Simulation summary

## magnesium oxide (Fm-3m), Al–N defect pair (Al_Mg–N_O), most stable configuration of each charge state
DD-r2SCAN results
remark: not checked against measurements
lowest principal elastic dipole moment at charge 0 (positive sign: defect expands the lattice): -1.4 eV
intermediate eigenvalue of the elastic dipole tensor in charge state 0 (positive for lattice expansion): -0.8 eV
largest principal value of the elastic dipole tensor in charge state 0 (positive for lattice expansion): -0.8 eV

## bare Mo(110) surface, surface Mo atom (bonded to H and 10 Mo, and to C of the adsorbate; level with the adsorbate-free surface's top heavy atom; one of 3 alike) beside intact adsorbed Hf(MeCp)2Me(OMe), surface coverage 0.65 nm⁻²
RPBE ΔSCF on r2SCAN+rVV10 geometries results
remark: its lab check passed, but had no case like this; partly dissociated, with a bond stretched by over 18%; at best metastable, as a reacted form is lower
EB(Mo 3d5/2) (EF = 0, calibrated to one experimental line): 227.66 eV
Mo 3d5/2 BE shift from the substrate signal: -0.24 eV

## ruthenium (P63/mmc), interstitial H paired with F sitting off-centre in the Ru vacancy, 96-site supercell, pair separation 3.98 Å, 1 common host neighbor, F coordinated by 3 Ru and H by 6 Ru
RPBE on rescaled r2SCAN geometries results
remark: not checked against measurements; may include binding to the vacancy beside F; the interaction reaches far, so further shells and periodic images may matter
binding energy Eb (positive values indicate an attractive interaction): -0.076 eV

## baddeleyite (zirconium dioxide), C–Nb defect pair (C_O–Nb_Zr), charge 0, spin 1/2, on the O site with 4 Zr at a mean 2.21 Å, about C1 symmetry, nucleus: O with 1 Nb at 2.03 Å and 2 Zr at 2.10 to 2.16 Å, 2.74 Å from the atom with the most spin
PBEsol on HSE06 geometries results
remark: this charge is never the stable one
isotropic hyperfine parameter a for ¹⁷O: -5.66 MHz
uniaxial hyperfine constant b of the oxygen-17 nucleus (A∥ = a + 2b): -3.09 MHz
¹⁷O quadrupolar coupling constant CQ: -1.36 MHz
atomic spin population (Voronoi partitioning): 0.019 electrons

## hafnium silicate (I41/amd), Au incorporated on the Hf sublattice
G0W0 from r2SCAN + r2SCAN relaxation energies results
remark: spin-orbit coupling matters here, and is left out; less sure for a partly filled d or f shell; the host's gap may be too narrow; not converged with the cell's size; not checked against measurements
donor level (+/0) above Ev: 0.95 eV
double acceptor level (-/2-) above Ev: 2.98 eV
triple acceptor level (2-/3-) above Ev: 5.38 eV

## amorphous In-Zn oxide (In:Zn = 1:1), O atom (bonded to 1 In and 2 Zn; 1.90 Å from the defect) at interstitial H (charge +1; as a hydroxyl; nearest metals Zn at 2.3 Å, Zn at 2.3 Å, Zn at 2.6 Å, Zn at 2.9 Å and In at 3.0 Å)
LAK on r2SCAN geometries results
remark: such values missed their lab check; a learned potential made the glass
¹⁷O quadrupole coupling constant (C_Q): 4.01 MHz

## hydroxylated α-Al2O3(0001) with a bridging OH density of 15.3 nm⁻², band of the antisymmetric Mo-O stretch of O bonded to two Al and Mo (mixed with the skeletal bend at Al bonded to six O; 2 modes per cell) at the reacting site after the step O-H* + (O)2MoF4* → (O)3MoF3* + HF (earlier: MoF6 binds at O-H and loses F as HF, then the grafted group loses F as HF to another O-H), 1.4 nm² per periodic cell
r2SCAN+rVV10 results
remark: such values missed their lab check in r2SCAN+rVV10; the product may have lower forms; less sure, as it couples to atoms that were held
mean harmonic wavenumber weighted by IR intensity: 740 cm^-1

## *C2H6 → *C2H5 + *H over Ir(100)
RPBE//rev-vdW-DF2 results
ETS − E(gas-phase reactant): 0.74 eV